r2SCAN predicts that hexagonal Ca3RuGa3Ge2 [P-62m] has an average Bader volume per Ca atom of 13.5 Å³, an average Bader volume per Ru atom of 24.5 Å³, an average Bader volume per Ga atom of 19.2 Å³ and an average Bader volume per Ge atom of 28.7 Å³. r2SCAN+rVV10 predicts that monoclinic Li2ScPuTe4 [P2/m] has an average Bader volume per Li atom of 4.3 Å³, an average Bader volume per Sc atom of 12.1 Å³, an average Bader volume per Pu atom of 22.5 Å³ and an average Bader volume per Te atom of 44.7 Å³. r2SCAN predicts that monoclinic MgPt2Au8 [C2/m] has an average Bader volume per Mg atom of 5.5 Å³, an average Bader volume per Pt atom of 17.1 Å³ and an average Bader volume per Au atom of 18.3 Å³. r2SCAN+rVV10 gives monoclinic Cs2Tl2Sb [C2/c] an average Bader volume per Cs atom of 41.3 Å³, an average Bader volume per Tl atom of 40.0 Å³ and an average Bader volume per Sb atom of 47.4 Å³. r2SCAN+rVV10 gives monoclinic Cs2RbInO3 [C2/m] an average Bader volume per Cs atom of 34.0 Å³, an average Bader volume per Rb atom of 25.2 Å³, an average Bader volume per In atom of 16.0 Å³ and an average Bader volume per O atom of 18.4 Å³. r2SCAN+rVV10 gives monoclinic C6H8N6 [C2/c] an average Bader volume per C atom of 7.9 Å³, an average Bader volume per H atom of 5.8 Å³ and an average Bader volume per N atom of 13.0 Å³. r2SCAN predicts that trigonal Ba3Si6O9N4 [P3] has an average Bader volume per Ba atom of 24.9 Å³, an average Bader volume per Si atom of 3.0 Å³, an average Bader volume per O atom of 16.8 Å³ and an average Bader volume per N atom of 16.4 Å³. r2SCAN+rVV10 gives monoclinic KCaPSe4 [P21/m] an average Bader volume per K atom of 21.9 Å³, an average Bader volume per Ca atom of 14.3 Å³, an average Bader volume per P atom of 14.3 Å³ and an average Bader volume per Se atom of 36.0 Å³. r2SCAN predicts that tetragonal Ag3Au12Sn [P4/mmm] has an average Bader volume per Ag atom of 15.2 Å³, an average Bader volume per Au atom of 18.5 Å³ and an average Bader volume per Sn atom of 17.1 Å³. r2SCAN predicts that orthorhombic stannous carbonate (SnCO3) [Pnma] has an average Bader volume per Sn atom of 22.7 Å³, an average Bader volume per C atom of 2.9 Å³ and an average Bader volume per O atom of 14.9 Å³. r2SCAN+rVV10 gives monoclinic SbSeCl9 [P21/m] an average Bader volume per Sb atom of 12.3 Å³, an average Bader volume per Se atom of 14.6 Å³ and an average Bader volume per Cl atom of 29.8 Å³. r2SCAN+rVV10 predicts that WS2 [P-6m2] has an average Bader volume per W atom of 12.7 Å³ and an average Bader volume per S atom of 23.4 Å³. r2SCAN predicts that monoclinic Sr3Th2UN6 [C2/m] has an average Bader volume per Sr atom of 18.1 Å³, an average Bader volume per Th atom of 19.8 Å³, an average Bader volume per U atom of 16.9 Å³ and an average Bader volume per N atom of 16.5 Å³. r2SCAN+U predicts that CaVF5 [P21/c] has an average Bader volume per Ca atom of 11.8 Å³, an average Bader volume per V atom of 7.8 Å³ and an average Bader volume per F atom of 15.8 Å³. r2SCAN gives orthorhombic Ni8Ge2P [Immm] an average Bader volume per Ni atom of 10.8 Å³, an average Bader volume per Ge atom of 12.8 Å³ and an average Bader volume per P atom of 12.2 Å³. r2SCAN predicts that Zr(Se2O5)(SeO4) [Cc] has an average Bader volume per Zr atom of 10.4 Å³, an average Bader volume per Se atom of 13.1 Å³ and an average Bader volume per O atom of 16.5 Å³. r2SCAN predicts that orthorhombic DyPt2Si [Pnma] has an average Bader volume per Dy atom of 14.9 Å³, an average Bader volume per Pt atom of 21.5 Å³ and an average Bader volume per Si atom of 11.6 Å³. r2SCAN+rVV10 predicts that monoclinic C10H6F4O4 [P21/c] has an average Bader volume per C atom of 7.9 Å³, an average Bader volume per H atom of 6.3 Å³, an average Bader volume per O atom of 15.2 Å³ and an average Bader volume per F atom of 14.4 Å³. r2SCAN gives Y2Ru3Al [P63/mmc] an average Bader volume per Y atom of 14.8 Å³, an average Bader volume per Ru atom of 22.8 Å³ and an average Bader volume per Al atom of 10.3 Å³. r2SCAN gives SrPd2Ge [Pnma] an average Bader volume per Sr atom of 17.8 Å³, an average Bader volume per Pd atom of 21.9 Å³ and an average Bader volume per Ge atom of 18.2 Å³. r2SCAN predicts that monoclinic Ti2Nb2In [C2/m] has an average Bader volume per Ti atom of 13.6 Å³, an average Bader volume per Nb atom of 20.2 Å³ and an average Bader volume per In atom of 24.8 Å³. r2SCAN+rVV10 predicts that monoclinic Rb3La2BiSe6 [C2/m] has an average Bader volume per Rb atom of 28.9 Å³, an average Bader volume per La atom of 22.4 Å³, an average Bader volume per Bi atom of 24.5 Å³ and an average Bader volume per Se atom of 39.9 Å³. r2SCAN+rVV10 gives monoclinic C12H28Cd3N30O2 [C2] an average Bader volume per Cd atom of 15.6 Å³, an average Bader volume per C atom of 5.4 Å³, an average Bader volume per O atom of 19.2 Å³, an average Bader volume per N atom of 14.2 Å³ and an average Bader volume per H atom of 3.1 Å³. r2SCAN predicts that tetragonal Li4Pd3 [I4/mmm] has an average Bader volume per Li atom of 3.3 Å³ and an average Bader volume per Pd atom of 26.9 Å³. r2SCAN gives monoclinic ScMg2Pd2Zn2 [C2/m] an average Bader volume per Sc atom of 10.9 Å³, an average Bader volume per Mg atom of 6.1 Å³, an average Bader volume per Pd atom of 26.0 Å³ and an average Bader volume per Zn atom of 20.7 Å³. r2SCAN+rVV10 predicts that triclinic C3H11N11O3 [P-1] has an average Bader volume per C atom of 6.4 Å³, an average Bader volume per H atom of 3.9 Å³, an average Bader volume per O atom of 14.7 Å³ and an average Bader volume per N atom of 12.4 Å³. r2SCAN+rVV10 gives Ta3Te2Se4 [P3m1] an average Bader volume per Ta atom of 14.7 Å³, an average Bader volume per Te atom of 32.8 Å³ and an average Bader volume per Se atom of 28.3 Å³. r2SCAN+rVV10 predicts that monoclinic BaPb5S6 [C2/m] has an average Bader volume per Ba atom of 25.9 Å³, an average Bader volume per Pb atom of 24.9 Å³ and an average Bader volume per S atom of 29.4 Å³. r2SCAN+rVV10 gives monoclinic RbAgBiBr6 [C2] an average Bader volume per Rb atom of 29.6 Å³, an average Bader volume per Ag atom of 18.4 Å³, an average Bader volume per Bi atom of 22.3 Å³ and an average Bader volume per Br atom of 41.0 Å³. r2SCAN gives tetragonal CrFeRh4Ga2 [P4/mmm] an average Bader volume per Cr atom of 9.8 Å³, an average Bader volume per Fe atom of 10.0 Å³, an average Bader volume per Rh atom of 16.5 Å³ and an average Bader volume per Ga atom of 11.2 Å³. r2SCAN predicts that rhombohedral MgMnS2 [R3m] has an average Bader volume per Mg atom of 6.3 Å³, an average Bader volume per Mn atom of 14.2 Å³ and an average Bader volume per S atom of 34.0 Å³. r2SCAN predicts that tetragonal Ca2MgPd5Ga2 [P4/mbm] has an average Bader volume per Ca atom of 13.0 Å³, an average Bader volume per Mg atom of 6.5 Å³, an average Bader volume per Pd atom of 23.8 Å³ and an average Bader volume per Ga atom of 13.9 Å³.